Calculated properties

Crystal; Space group; Case; Theory; D(E) averaged from about 0.4 eV below to about 0.4 eV above EF [states/eV per atom]
NbGe2; P3212, No. 153; Zn substitutional on Ge (Zn_Ge), on 1 of 18 sublattice sites; DFT (LDA); 0.342
Sr2CaPt6PdB2; P-1; neutral Pt vacancy, 36-atom cell; v2-sregTM; 0.260
AgTi3; P4/nmm, No. 129; -; DFT-r2SCAN; 1.095
Au2ScMgSi2; P-6m2, No. 187; neutral Au-on-Sc antisite defect (Au_Sc), simulation box of 24 atoms; DFT-r2SCAN; 0.277